First-principles data

| Compound | Space group | System | Theory | Remark | Result |
|---|---|---|---|---|---|
| the gas-phase ligand exchange InH2Cl + SiH4 → InH3 + SiH3Cl | - | - | PBE0-D3(BJ)//ωB97X-D3(BJ) | not checked against measurements | 298 K activation enthalpy for the singlet channel measured from the separated-reactant asymptote 67.1 kJ mol⁻¹ |
| H at the Σ7 (321)/[-111] symmetric tilt GB in bcc W | - | solute on the most highly compressed W site, 0.94 nm² of boundary per solute atom | r2SCAN | this method missed its lab check; the solute relaxes over 1 Å off that site | solute trapping energy relative to an interstitial site in bulk W, negative if trapped 0.84 eV |
| hydroxylated monoclinic HfO2(001), with 7.6 bridging OH per nm², then modified (OH replaced by Cl: 1.9 per nm²) | - | recoil ejection of HfCl from the surface, 1.06 nm² cell, 0 K, initial velocity along the outward normal given to the whole HfCl unit, which is anchored by 5 Hf-O bonds and whose Hf sits 2.25 Å below the top atom | r2SCAN molecular dynamics | not checked against measurements; may be off, as the trajectory didn't conserve energy well; it passes close to another atom; the threshold for a recoil of one of its atoms alone could be quite different | threshold recoil energy for ejection of Hf as HfClO(OH) 19.9 eV |
| CuAl2 | I4/mcm | Os migration by the vacancy mechanism, on Al's site, paired with a vacancy of Al, rich limits set by the pure elements or spontaneous vacancies, ignoring other compounds | PBEsol on r2SCAN geometries | the same calculation in r2SCAN missed its lab check; diffusion in real samples may be far faster | Cu-rich activation energy for diffusion via equilibrium vacancies 2.13 eV; Al-rich activation energy for diffusion via equilibrium vacancies 2.40 eV |
| threefold-coordinated As with a dangling bond, bonded to one As, one Ga and one In, near the interface of Al2O3 on the As-terminated In0.5Ga0.5As(001) surface | - | 1.4 Å into the In0.5Ga0.5As from interface 2, the lower As-terminated (001) face of In0.5Ga0.5As against Al2O3, total charge 0, reaction: among the atoms of As-H + HCl, a step that breaks As-H, As-H and Ga-As and forms As-As and H-H | HISS | one path at one site in one model; a more direct path may be much lower; not checked against measurements | forward energy barrier 2.19 eV; activation energy for the reverse reaction, E_a,r 0.93 eV |
| amorphous indium gallium zinc oxide with an atomic ratio of In:Ga:Zn = 3:2:1 | - | hydroxyl's O at interstitial H (charge -1; with two electrons trapped on metals) | HSE06 ΔSCF on r2SCAN geometries | a learned potential made the glass; without the cell's charged background, about 0.2 eV higher per unit of positive charge; most sites may ionize in a larger cell; some sites aren't minima in HSE06; some sites include a lasting rearrangement of the glass; most sites are probably less stable than at charge +1 | O 1s ⟨ΔE_b⟩ over 32 sites (zero at the mean O binding energy of the film without defects) 1.12 eV; O 1s BE shift vs. the defect-free film's O mean (lowest of 32 sites) 0.35 eV; O 1s core-level binding energy shift relative to the O average in the defect-free film (maximum over 32 sites) 2.40 eV; average O 1s binding energy of the 9 sites bonded to 2 In and 1 Ga minus the average for O in the defect-free film 1.27 eV; average O 1s binding energy of the 3 sites bonded to 2 In and 1 Zn minus the average for O in the defect-free film 1.21 eV; mean shift in O 1s core-electron binding energy (ΔCEBE) across the 3 sites whose first coordination shell is 3 In, measured from the O average in the defect-free film 1.03 eV |
| aqueous-phase oxidation of SiH2(OH)-SiF3 (a model cluster for silicon) by HO2⁻ at the Si-Si bond | - | +3 explicit H₂O, c(etchant) = 1 mol/L, stepwise oxidation, alternative to the most favorable path found | PBE0-D3(BJ)/SMD//B3LYP-D4 | this method missed its lab check | largest free energy barrier at 25 °C measured from the reactants or any preceding minimum 58.5 kJ mol⁻¹ |
| isolated Pd adatom on the bare ZrN(100) surface | - | - | transition-state theory on rev-vdW-DF2 with r2SCAN+rVV10's prefactor | the same calculation in r2SCAN+rVV10 missed its lab check on barriers; the program warned about an electronic state; only a scale, as the barrier is under 3 kT | site-to-site jump frequency per path along the easiest direction at 400 °C 7.3e+10 s⁻¹ |
| gallium silicate model compound Si(OH)3-OGa(OH)2(H2O) undergoing Si–O cleavage by H3PO4 in aqueous medium | - | 3 additional explicit water molecules, 1 M etchant, associative mechanism | r2SCAN-D4/SMD//B3LYP-D4 | this method missed its lab check; the metal has fewer neighbors than in many solids, so may react far more easily than its film; the metal may hold too few waters; forms with a further bridge, which can be much lower, were left out | log10 k (Eyring, per bond, k in s⁻¹, 25 °C, 1 M etchant) 2.5 |
| (La, Cl)-codoped ZrO2 in the antipolar Pbca structure (6.25% cation and 3.12% anion substitution, respectively) | - | relaxed lattice parameters and positions (zero stress), one Zr30La2O62Cl2 SQS, no configurational averaging | r2SCAN | not checked against measurements | minimum pseudocubic lattice parameter 5.110 angstrom; second-longest pseudocubic lattice parameter 5.167 angstrom; longest pseudocubic lattice constant 5.336 angstrom |
| amorphous indium-zinc oxide (1:1 In:Zn) | - | Zn atom (bonded to 5 O; to 4 O without the defect; 3.83 Å from the defect) at an O vacancy with one H 2.2 Å away (charge -1; as H on metal; the missing O was bonded to 2 In and 1 Zn; the metals nearest to the vacant site are Zn at 1.7 Å, In at 1.7 Å, In at 1.9 Å, Zn at 3.1 Å and Zn at 3.5 Å) | r2SCAN | such values missed their lab check; a learned potential made the glass; it may ionize in a larger cell; metals trap two of the electrons, and in HSE06 such forms are almost never as stable as charge +1 | QCC C_Q for Zn-67 -37.8 MHz; quadrupolar asymmetry 0.33 |
| amorphous indium gallium zinc oxide with an atomic ratio of In:Ga:Zn = 1:3:6 | - | 16 O atoms (those within 4 Å of the defect) at an O vacancy with one H 4.2 Å away (charge -1; as H on metal; the missing O was bonded to 1 Ga and 3 Zn; the metals nearest to the vacant site are Zn at 1.4 Å, Zn at 1.4 Å, Zn at 1.6 Å, Zn at 3.4 Å and Zn at 3.4 Å) | r2SCAN | not checked against measurements; a learned potential made the glass; metals trap two of the electrons, and in HSE06 such forms are almost never as stable as charge +1; without the cell's charged background, about 0.2 eV higher per unit of positive charge | site-averaged initial-state O 1s CLBE shift relative to the same sites without the defect -0.15 eV |
| reconstructed amorphous SiO2 surface with free OH, with 0.7 HF/nm² added | - | recoil ejection of F from the surface, topmost F, bonded to 1 surface Si atom, initial velocity along the outward normal, 1.45 nm² supercell, T = 0 K | r2SCAN+rVV10 on r2SCAN geometries | not checked against measurements; a learned potential made the glass | unrelaxed removal energy of neutral F (all atoms fixed) 7.10 eV |
| gaseous NClBr | - | name: bromochloronitrogen | binary-encounter-Bethe (BEB) theory on G0W0 levels//ωB97X-D3(BJ) | this method missed its lab check | maximum total EI cross section 9.21 Å² |
| a-SiO2 on monolayer MoS2 | - | S vacancy (charge +1; spin moment 1 μB; 1.5 Å into the monolayer MoS2 from the interface; nearest its centre are S at 1.0 Å, Mo at 2.3 Å and S at 2.3 Å) in a stack | PBEsol on HSE06+D3(BJ) geometries | atoms' shifts narrowly missed their lab check; one small model of the interface; includes a wider rearrangement of the stack; atoms move off their sites | defect-induced Mo 3d BE shift in the initial-state approximation (one atom, 3.2 Å from the defect center) 0.30 eV; defect-induced Mo 3d BE shift in the initial-state approximation (one atom, 3.3 Å from the defect center) 0.34 eV; defect-induced S 2p BE shift in the initial-state approximation (one atom, 3.4 Å from the defect center) 0.37 eV; defect-induced initial-state S 2p binding-energy shift averaged over 2 atoms 4.0 Å from the defect center 0.36 eV; defect-induced initial-state S 2p binding-energy shift averaged over 2 atoms 4.1 Å from the defect center 0.39 eV; defect-induced ΔE_B(Mo 3d) (initial state, one atom 4.4 Å from the defect center, lower of 2 distinct values there) 0.22 eV |
| C54-TiSi2(001), restructured from the clean surface, after adsorbing 0.6 I per nm² | - | reaction 1/2 I2(g) → I(surface), cell area 1.57 nm² | rev-vdW-DF2//r2SCAN+rVV10 | not checked against measurements | average reaction energy from zero to this coverage -1.94 eV |
| 3C-carborundum | - | Be-for-Si substitution, spin-polarized, total moment 1 μB at charge state -1 and 0 μB at charge state -2 | HISS | - | mass-weighted atomic displacement between the relaxed -1 and -2 charge states 1.32 amu^½ Å; max. atomic displacement, -1/-2 0.29 angstrom |
| pristine Cu(111) slab | - | band of the skeletal bend at N bonded to two C and two Cu (mixed with the antisymmetric Cu-N stretch of N bonded to two C and two Cu; the lower in wavenumber of 2 such; one mode per cell) at the reacting site after the step SiMe3(NMe2) → SiMe3* + NMe2*, simulation cell of 0.9 nm² | r2SCAN+rVV10 | the product may have lower forms | proportion of the band due to the named motion 39 % |
| H2 adsorbed on Al-terminated Al3Ti(110) precovered with 21.4 H per nm² | - | 1.4 nm² cell | r2SCAN+rVV10//rev-vdW-DF2 | the same calculation in rev-vdW-DF2 missed its lab check on clean surfaces | binding energy to the surface (negative if bound) -0.07 eV; ΔE_ads relative to the clean surface (positive = weaker adsorption) -0.02 eV |
| AlN | P63mc | cleavage through a sheet of Te on N sites in the (10-10) plane, wurtzite structure, 1.62 Te per nm² or 1 per 4 primitive cells of the plane, neutral cell, cut between atomic planes 1.79 Å apart, with Al and N outermost on both sides | r2SCAN | - | rigid decohesion energy at an opening of 0.25 Å 0.504 J m⁻²; rigid decohesion energy at an opening of 0.45 Å 1.233 J m⁻²; rigid decohesion energy at an opening of 0.65 Å 1.972 J m⁻²; rigid decohesion energy at an opening of 0.9 Å 2.767 J m⁻²; rigid decohesion energy at an opening of 1.4 Å 3.797 J m⁻²; rigid decohesion energy at an opening of 2.2 Å 4.426 J m⁻² |
| fluorinated rutile SnO2(110) (9.3 F/nm²) | - | reaction Sn(CF3COO)4* → Sn vacancy + Sn(CF3COO)4(g) at a top Sn atom (originally bonded to 5 O and 1 F), cell area 1.29 nm² | r2SCAN+rVV10 | not checked against measurements; a state may be metastable; sensitive to the slab's thickness | E_des of the etch product 3.45 eV |
| amorphous InGa3Zn2O8 capped with amorphous HfO2 | - | O atom (bonded to 1 H at 0.97 Å, 1 Zn at 2.02 Å, 1 In at 2.18 Å and 1 Hf at 2.30 Å; bonded to the added H; 0.1 Å into the amorphous InGa3Zn2O8 from the interface) at a Ga vacancy with added H (charge +1; spin moment 1 μB; 1.4 Å into the amorphous InGa3Zn2O8 from the interface) in a stack | r2SCAN ΔSCF on HSE06 geometries | atoms' shifts narrowly missed their lab check; one small model of the interface; the mean of any spin-split line; includes a wider rearrangement of the stack; atoms move off their sites; the passivant doesn't stay bonded at the defect | change in the same atom's O 1s binding energy on introducing the defect 2.25 eV |
| hydrolytic cleavage of the germanium–silicon bond of the SiGe model compound GeH(SiH3)2-SiH3 facilitated by aqueous NH3 | - | 3 extra explicit H2O, [etchant] = 1 M, direct route, no adduct | ωB97M-V/SMD//B3LYP-D4 | this method missed its lab check | electronic energy of the pre-reaction complex with respect to the separated reactants -26.7 kJ mol⁻¹; electronic energy of the first transition state relative to the separated reactants (Ge-O forms, Ge-Si breaks and H transfer) 115.9 kJ/mol; ΔE_elec(separated reactants → IM, bond cleaved, new group on the centre) 96.0 kJ mol⁻¹; ΔE(TS2, H transfer) relative to separated reactants 118.4 kJ mol⁻¹; electronic energy of the product complex relative to the isolated reactants -4.5 kJ mol⁻¹ |
| Mo–N bond cleavage in MoO2(OH)-NHMoO2OH (a cluster model of an oxidized molybdenum nitride surface) by HF in aqueous solution | - | 3 additional explicit H₂O, etchant at 1 mol L⁻¹, path starting with binding of the new group at the metal center | PBE0-D3(BJ)/SMD//B3LYP-D4 | this method missed its lab check; includes the metal's uptake of water; the metal may hold too few waters; forms with a further bridge, which can be much lower, were left out | ΔG of the reactant complex vs. separated reactants (25 °C) 9.4 kJ mol⁻¹; Gibbs energy of activation for TS1 measured from the separated reactants (Mo-F formation and H transfer, 25 °C) 14.6 kJ mol⁻¹; intermediate free energy referenced to the free reactants (bond not yet broken, entering group other than water bonded to the metal, 25 °C) -25.3 kJ mol⁻¹; ΔG_TS2 relative to the free reactants (Mo-N breaking, T = 25 °C) -10.4 kJ mol⁻¹; G_rel of the product complex (25 °C, reference: infinitely separated reactants) -78.8 kJ mol⁻¹ |